rock salt CaO(0 0 1) slab, slab thickness = 14.5 Å | DFT-PBE | ionization potential: 4.06 eV
HfZrO4 (Pc), neutral Zr vacancy, 24-atom cell | DFT-PBEsol | average outward displacement of the defect's nearest neighbors: 0.243 Å | largest atomic shift in the host crystal: 0.855 Å